{"compound": "MgMo₃S₄", "space_group": "P1̄", "method": "DFT (r2SCAN)", "average volume per atom [Å3/atom]": 17.7}
{"compound": "Fe₂GeO₅", "space_group": "Cmcm", "method": "r²SCAN+U", "average volume per atom [Å3/atom]": 11.1}